Calculated properties

formula & space group & case & functional & remark & result \\
\hline
Cs$_{2}$BaClI$_{3}$ & Immm, orthorhombic & - & DFT-r2SCAN & doubtful & hole effective mass m$_{h}$* harmonically averaged over directions 2.353 m_0 \\
Ag$_{3}$AsSe$_{3}$ & R3c, rhombohedral & -0.75% isotropic strain within the (0001) plane & DFT-PBEsol & - & hole effective mass m$_{h}$* harmonically averaged over directions 0.344 m_0; strain energy 0.354 meV atom⁻¹; half-trace of the in-plane stress tensor (compression negative) -0.307 GPa \\
Ba$_{2}$GaNbO$_{6}$ & P4/mmm, tetragonal & - & TASK & doubtful & hole effective mass m$_{h}$* harmonically averaged over directions 1.508 m_0 \\
AlGa$_{2}$N$_{3}$ & Cmc2$_{1}$, orthorhombic & uniaxially strained by -4.5% along [001] & GLLB-SC & - & hole effective mass m$_{h}$* harmonically averaged over directions 0.569 m_0 \\
ordered Mg$_{0.5}$Hg$_{0.25}$Zn$_{0.25}$Se$_{0.25}$Te$_{0.75}$ & Pmm2, orthorhombic & - & TASK & - & hole effective mass m$_{h}$* harmonically averaged over directions 0.405 m_0 \\
NaCrTe$_{2}$ & P$\bar{3}$m1, trigonal & - & DFT-r2SCAN & - & hole effective mass m$_{h}$* harmonically averaged over directions 0.405 m_0; Hill shear modulus 24.71 GPa; E$_{Hill}$ 61.20 GPa; elastic stiffness constant C$_{11}$ 83.24 GPa; elastic stiffness constant C$_{12}$ 23.75 GPa; elastic stiffness constant C$_{13}$ 20.85 GPa \\
Mn$_{4}$Si$_{7}$ & P$\bar{4}$c2, tetragonal & uniaxially strained by +1.6% along [001] & DFT-HSE06 & doubtful & hole effective mass m$_{h}$* harmonically averaged over directions 1.840 m_0 \\
ZnTiGeO$_{5}$ & C2/c, monoclinic & - & DFT-r2SCAN & doubtful & hole effective mass m$_{h}$* harmonically averaged over directions 2.387 m_0 \\